formula & case & functional & remark & shortest bond length Si-N [Å] & longest bond length Si-N [Å] & bond length Si-C (to the adsorbate) [Å] \\
\hline
clean β-Si3N4(0001) surface & surface Si atom (bonded to 3 N, and to C of the adsorbate; 0.2 Å below the adsorbate-free surface's top heavy atom) beside intact adsorbed Ru(EtCp)2, adsorption density 0.67 nm⁻² & r2SCAN+rVV10 & the surface is metastable, as it has a lower form; partly dissociated, with a bond stretched by over 18% & 1.64 & 1.85 & 1.90 \\